First-principles data

Ti2CoAl3 (space group P4mm, tetragonal); PBEsol; unit-cell parameter a 2.888 Å; c-axis length 10.36 Å
ordered Hg0.5Mg0.5Se (space group P3m1, trigonal), Sb-for-Mg substitution (Sb_Mg), 1 in 9; r2SCAN; unit-cell parameter a 4.352 Å; c-axis length 6.948 Å; average distance from the dopant site to its 4 nearest neighbors 2.797 Å; atomic volume change ΔΩ/Ω_0 2.061 %
Fe2PtNi (space group P2/m), Al substituting for Fe (next to 6 Fe, 4 Ni and 2 Pt), 1 in 16; PBE; unit-cell parameter a 4.477 Å; b-axis lattice constant 2.673 Å; c-axis length 4.525 Å; average distance from the dopant site to its 12 nearest neighbors 2.649 Å; atomic volume change ΔΩ/Ω_0 0.212 %
SnS2 (space group Fd-3m, cubic); PBE; unit-cell parameter a 10.56 Å; theoretical density 4.129 g/cm3; avg. NN distance r_NN 2.605 Å; shortest interatomic distance 2.605 Å; vs experiment: SnS2 (P-3m1): density 4.5 g/cm³ (288 to 298 K)
Hf3Se5S, sheet; PBE; unit-cell parameter a 3.759 Å; b-axis lattice constant 9.909 Å; avg. NN distance r_NN 2.640 Å; thickness d from the bottommost to the topmost atom 3.199 Å; mean bond length at the S site for 3-fold coordination 2.555 Å
Fe2PtNi9 (space group P4/mmm, tetragonal), Cu-for-Ni substitution (Cu_Ni) (site 1 of 4), 5.56% Cu; PBEsol; unit-cell parameter a 3.534 Å; c-axis length 10.58 Å; average distance from the dopant site to its 12 nearest neighbors 2.491 Å; atomic volume change ΔΩ/Ω_0 0.467 %
ordered Mg0.5Zn0.5S0.5Se0.5 (space group P3m1, trigonal); PBE; unit-cell parameter a 4.051 Å; c-axis length 6.576 Å; theoretical density 3.566 g/cm3; avg. NN distance r_NN 2.417 Å; shortest interatomic distance 2.362 Å
WMo2 (space group P-3m1, trigonal), Nb-for-W substitution (Nb_W), under +1.2% of biaxial strain in the (0001) plane ({111} on the underlying cubic axes), 25% Nb; PBEsol; unit-cell parameter a 4.493 Å; c-axis length 2.706 Å; average distance from the dopant site to its 8 nearest neighbors 2.748 Å; atomic volume change ΔΩ/Ω_0 0.500 %
K2RhF6, thin (10-10)-oriented layer, about 10 Å thick; PBEsol; unit-cell parameter a 4.648 Å; b-axis lattice constant 5.713 Å; avg. NN distance r_NN 2.096 Å; thickness d from the bottommost to the topmost atom 8.113 Å
WTi3N4 (space group P-3m1, trigonal); LDA; unit-cell parameter a 2.862 Å; c-axis length 10.66 Å
ordered WGe0.75Si1.25 (space group Cm, monoclinic); PBEsol; unit-cell parameter a 8.584 Å; b-axis lattice constant 3.243 Å; c-axis length 12.57 Å
Al5InN6 (space group P2/m, monoclinic); PBEsol; unit-cell parameter a 5.111 Å; b-axis lattice constant 2.939 Å; c-axis length 7.228 Å
rock-salt SnTe (space group Fm-3m); PBE; unit-cell parameter a 6.395 Å; theoretical density 6.255 g/cm3; avg. NN distance r_NN 3.198 Å; shortest interatomic distance 3.198 Å; vs experiment: a = 6.33 Å (rock-salt, 300 K), density 6.45 g/cm³ (298 K)
BAlN2 (space group P-4m2, tetragonal), O-for-N substitution (O_N), under -1% of biaxial strain in the (001) plane (on the ordered crystal's own axes), 6.25% O; PBEsol; unit-cell parameter a 2.769 Å; c-axis length 4.168 Å; average distance from the dopant site to its 4 nearest neighbors 1.894 Å; atomic volume change ΔΩ/Ω_0 0.125 %
ordered Sn0.75Ge0.25O2 (space group Immm, orthorhombic); LDA; unit-cell parameter a 6.226 Å; b-axis lattice constant 6.557 Å; c-axis length 6.573 Å
MoGeSi (space group Cmcm, orthorhombic); PBE; unit-cell parameter a 4.640 Å; b-axis lattice constant 8.074 Å; c-axis length 4.634 Å
InAlO3 (space group P1), Zr substituting for Al (6-fold site), 1 in 6; PBE; unit-cell parameter a 3.175 Å; b-axis lattice constant 6.348 Å; c-axis length 6.730 Å; average distance from the dopant site to its 6 nearest neighbors 2.153 Å; atomic volume change ΔΩ/Ω_0 5.518 %
GeSe2 (space group Fdd2, orthorhombic), Sb-for-Ge substitution (Sb_Ge) (site 1 of 2), 1 in 12; PBEsol; unit-cell parameter a 12.37 Å; b-axis lattice constant 23.78 Å; c-axis length 7.099 Å; average distance from the dopant site to its 4 nearest neighbors 2.709 Å; atomic volume change ΔΩ/Ω_0 0.570 %
ZnSiN2 (space group R-3m, rhombohedral); r2SCAN; unit-cell parameter a 2.821 Å; c-axis length 14.91 Å
PtCuAl3 (space group P-3m1); PBE; unit-cell parameter a 4.241 Å; c-axis length 10.14 Å
Ti3C2Si (space group P63/mmc), Al substituting for Si, 1 in 8; PBEsol; unit-cell parameter a 3.044 Å; c-axis length 17.68 Å; average distance from the dopant site to its 6 nearest neighbors 2.740 Å; atomic volume change ΔΩ/Ω_0 0.654 %
CsAuZrN2 (space group P-4m2, tetragonal); PBEsol; unit-cell parameter a 3.937 Å; c-axis length 6.857 Å; theoretical density 7.018 g/cm3; avg. NN distance r_NN 2.403 Å; mean bond length at the Au site for 4-fold coordination 2.232 Å
MnNiTi2O6 (space group R3), Cu substituting for Ni, 1 in 4; PBE; unit-cell parameter a 5.097 Å; c-axis length 14.08 Å; average distance from the dopant site to its 6 nearest neighbors 2.186 Å; atomic volume change ΔΩ/Ω_0 0.055 %
RuNiSi2 (space group P2_1, monoclinic); PBEsol; unit-cell parameter a 4.559 Å; b-axis lattice constant 4.602 Å; c-axis length 4.560 Å; ∠(a, c) of the conventional cell 90.03 degrees
SrCaTi2O6 (space group I-42m); PBE; unit-cell parameter a 5.481 Å; c-axis length 7.891 Å; theoretical density 4.475 g/cm3; avg. NN distance r_NN 2.083 Å; mean bond length at the Ti site for 6-fold coordination 1.972 Å
ordered ZnS0.5Se0.5 (space group R3m, rhombohedral), As-for-Se substitution (As_Se), 1 in 7; PBEsol; unit-cell parameter a 3.865 Å; c-axis length 19.19 Å; average distance from the dopant site to its 4 nearest neighbors 2.374 Å; atomic volume change ΔΩ/Ω_0 -0.150 %
Ni2O3 (space group R-3c, rhombohedral); PBE; unit-cell parameter a 4.884 Å; c-axis length 13.28 Å; theoretical density 6.007 g/cm3; avg. NN distance r_NN 1.930 Å; mean bond length at the Ni site for 6-fold coordination 1.954 Å; vs experiment: Ni2O3 (phase not stated): density 4.83 g/cm³
VFe2Al (space group Immm, orthorhombic), Zn-for-Fe substitution (Zn_Fe), under +2% of biaxial strain in the (110) plane, 6.25% Zn; PBE; unit-cell parameter a 3.998 Å; b-axis lattice constant 4.125 Å; c-axis length 5.833 Å; average distance from the dopant site to its 8 nearest neighbors 2.545 Å; atomic volume change ΔΩ/Ω_0 0.662 %
IrCuAl4 (space group I422); PBE; unit-cell parameter a 6.081 Å; c-axis length 5.010 Å; theoretical density 6.518 g/cm3; avg. NN distance r_NN 2.572 Å; shortest interatomic distance 2.505 Å
TaSiC2 (space group P3m1, trigonal); PBEsol; unit-cell parameter a 3.212 Å; c-axis length 10.87 Å; theoretical density 7.967 g/cm3; avg. NN distance r_NN 1.958 Å; shortest interatomic distance 1.877 Å
WMoS2Se2 (space group P3m1), Sc substituting for W, 1 in 4; r²SCAN+D3(BJ); unit-cell parameter a 3.285 Å; c-axis length 12.55 Å; average distance from the dopant site to its 6 nearest neighbors 2.548 Å; atomic volume change ΔΩ/Ω_0 2.273 %
ZrHf2N4 (space group R3m, rhombohedral), O-for-N substitution (O_N) (site 3 of 4), 6.25% O; PBEsol; unit-cell parameter a 6.370 Å; c-axis length 15.68 Å; average distance from the dopant site to its 4 nearest neighbors 2.209 Å; atomic volume change ΔΩ/Ω_0 -0.241 %